Computed values

## tetragonal Ca2LaZn3 (P4/mmm), (101) surface, slab thickness = 10.3 Å
HSE12s results
D(E) averaged from about 0.2 eV below to about 0.2 eV above EF: 0.754 states/eV per atom

## Pd5Zn2Si (Pbam), (100) surface, 10.7 Å film
r2SCAN meta-GGA results
D(E) averaged from about 0.2 eV below to about 0.2 eV above EF: 0.288 states/eV per atom